First-principles data

At the DFT-PBE level, ordered Zr0.25Ti0.75Si (Pmm2) shows a density of states within about 0.2 eV of the Fermi level of 0.479 states/eV per atom.
At the DFT (LDA) level, Ta3B2Si (P-3m1) (under uniaxial strain of +2.4% in the [0001] direction, other dimensions fixed) shows a density of states within about 0.2 eV of the Fermi level of 0.415 states/eV per atom, an energy relative to the unstrained cell of 6.692 meV/atom and a uniaxial stress, positive in tension of 6.733 GPa.
At the PBE+D3(BJ) level, ZrVS4 (P-6m2) (under biaxial strain of +1% in the (0001) plane, other dimensions fixed) shows a density of states within about 0.2 eV of the Fermi level of 0.344 states/eV per atom, a spin polarisation near the Fermi level of -49.97 %, a largest spin moment on one atom of 0.751 μB, an energy relative to the unstrained cell of 2.376 meV/atom and a mean in-plane stress, positive in tension of 1.952 GPa.
According to DFT-PBE, CaPbRu2O6 (Imm2) has a density of states within about 0.2 eV of the Fermi level of 0.620 states/eV per atom, a spin polarisation near the Fermi level of -30.85 % and a largest spin moment on one atom of 1.131 μB.
At the DFT (LDA) level, HfMoCN (P3m1) shows a density of states within about 0.2 eV of the Fermi level of 0.693 states/eV per atom and a mean Fermi velocity of 3.125 10⁵ m/s.
According to revPBE, Ti2PdNiSi4 (Pm) (remark: doubtful) has a density of states within about 0.2 eV of the Fermi level of 0.322 states/eV per atom.
At the DFT (r2SCAN) level, Al3Au (Pm-3m) shows a density of states within about 0.2 eV of the Fermi level of 0.346 states/eV per atom and a mean Fermi velocity of 12.88 10⁵ m/s.
According to DFT-PBEsol, PbPtAs2 (R3m) (at 4 gigapascals) has a density of states within about 0.2 eV of the Fermi level of 0.464 states/eV per atom and a mean Fermi velocity of 5.926 10⁵ m/s.
At the DFT-PBEsol level, MnP-type PdGe (Pnma) (+2% biaxial strain in the (010) plane) shows a density of states within about 0.2 eV of the Fermi level of 0.300 states/eV per atom, an energy relative to the unstrained cell of 2.624 meV/atom and a mean in-plane stress, positive in tension of 1.158 GPa.
At the SCAN level, HfTiCSi (R3m) shows a density of states within about 0.2 eV of the Fermi level of 0.383 states/eV per atom and a mean Fermi velocity of 5.084 10⁵ m/s.
At the DFT-PBE level, ZrVC2 (P4/mmm) shows a density of states within about 0.2 eV of the Fermi level of 0.471 states/eV per atom and a mean Fermi velocity of 4.076 10⁵ m/s.
At the DFT-PBEsol level, La2Ni2Ga3Al (Amm2) (-1.5% biaxial strain in the (010) plane) shows a density of states within about 0.2 eV of the Fermi level of 0.690 states/eV per atom, an energy relative to the unstrained cell of 5.890 meV/atom and a mean in-plane stress, positive in tension of -3.119 GPa.
At the optB88-vdW level, CoNiGeSi (P21/m) (+2.25% uniaxial deformation along [001]) shows a density of states within about 0.2 eV of the Fermi level of 0.419 states/eV per atom.
At the DFT-PBEsol level, FeCo2 (P-6m2) (remark: doubtful: the run may have ended in a false, metastable or unconverged electronic or spin state) shows a density of states within about 0.2 eV of the Fermi level of 1.509 states/eV per atom, a spin polarisation near the Fermi level of 15.09 % and a largest spin moment on one atom of 1.645 μB.
At the DFT-PBE level, Mn2OSe (R-3m) (at 15 gigapascals) shows a density of states within about 0.2 eV of the Fermi level of 0.527 states/eV per atom, a mean Fermi velocity of 3.401 10⁵ m/s, a spin polarisation near the Fermi level of -28.36 % and a largest spin moment on one atom of 3.459 μB.
According to DFT (LDA), GeSiCSn (Pmn21) (+3% uniaxial deformation along [100]) has a density of states within about 0.2 eV of the Fermi level of 0.268 states/eV per atom.
According to r2SCAN+rVV10, SnMoTe4 (P3m1) has a density of states within about 0.2 eV of the Fermi level of 0.558 states/eV per atom.
At the DFT-PBE level, Sn6CO (P312) shows a density of states within about 0.2 eV of the Fermi level of 0.498 states/eV per atom.
At the WC level, ordered PdSi0.25Ge0.75 (Pm) shows a density of states within about 0.2 eV of the Fermi level of 0.257 states/eV per atom.
According to DFT (LDA), SnGeSe4 (P-3m1) (+1% biaxial strain in the (0001) plane) has a density of states within about 0.2 eV of the Fermi level of 0.170 states/eV per atom.
According to DFT (r2SCAN), La2CuP2Se (P-6m2) has a density of states within about 0.2 eV of the Fermi level of 0.801 states/eV per atom.
According to DFT-PBEsol, CoCu (P-6m2) (under uniaxial strain of +2% in the [11-20] direction, other dimensions fixed) has a density of states within about 0.2 eV of the Fermi level of 1.052 states/eV per atom, a mean Fermi velocity of 3.051 10⁵ m/s, a spin polarisation near the Fermi level of -66.18 %, a largest spin moment on one atom of 1.579 μB and an energy relative to the unstrained cell of 3.725 meV/atom.
According to DFT (LDA), C54 TiSi2 (Fddd) (+2.4% uniaxial deformation along [100]) has a density of states within about 0.2 eV of the Fermi level of 0.352 states/eV per atom, an energy relative to the unstrained cell of 7.096 meV/atom and a uniaxial stress, positive in tension of 7.280 GPa.
According to rSCAN, NbNi2In (P4/mmm) has a density of states within about 0.2 eV of the Fermi level of 0.635 states/eV per atom and a mean Fermi velocity of 3.496 10⁵ m/s.